Calculated properties

Calculations on trinickel boride (space group Cmcm) with r²SCAN yield a wavelength of the reflectance dip of 420 nm and a reflectivity at the dip of 41 %.